K2BiCl6 in P21/c
functional: r²SCAN
maximum local magnetic moment: 0.13 μB
magnetization: 0.04 T
magnitude of the spin polarization at the Fermi level: 26 %
energy gain of the FM state over the most stable alternative spin configuration: 5 meV per magnetic atom

orthorhombic Na2Fe2O5 in No. 55
functional: r²SCAN+U
maximum local magnetic moment: 3.31 μB
magnetization: 0.00 T
magnitude of the spin polarization at the Fermi level: 0.0 %
energy gain of the FM state over the most stable alternative spin configuration: -37 meV per magnetic atom

cubic PdCr2Te4 in No. 227
functional: r²SCAN
maximum local magnetic moment: 3.11 μB
magnetization: 0.36 T
magnitude of the spin polarization at the Fermi level: 1 %
energy gain of the FM state over the most stable alternative spin configuration: 35 meV per magnetic atom

tetragonal AgMoF8 in No. 84
functional: r²SCAN+U
maximum local magnetic moment: 0.56 μB
magnetization: 0.00 T
energy gain of the FM state over the most stable alternative spin configuration: -1 meV per magnetic atom

monoclinic CoFe2Se4 in No. 13
functional: r²SCAN
maximum local magnetic moment: 3.25 μB
magnetization: 0.00 T
magnitude of the spin polarization at the Fermi level: 0.0 %

trigonal FeZrI in No. 164
functional: r²SCAN+rVV10
remark: the magnetic order is undecided
maximum local magnetic moment: 1.89 μB
magnetization: 0.17 T
magnitude of the spin polarization at the Fermi level: 11 %
energy gain of the FM state over the most stable alternative spin configuration: 0.0 meV per magnetic atom

monoclinic AgCdF5 in No. 15
functional: r²SCAN
maximum local magnetic moment: 0.85 μB
magnetization: 0.00 T
energy gain of the FM state over the most stable alternative spin configuration: -88 meV per magnetic atom

tetragonal CuCr5S8 in No. 119
functional: r²SCAN
maximum local magnetic moment: 3.03 μB
magnetization: 0.71 T
magnitude of the spin polarization at the Fermi level: 100 %
energy gain of the FM state over the most stable alternative spin configuration: 37 meV per magnetic atom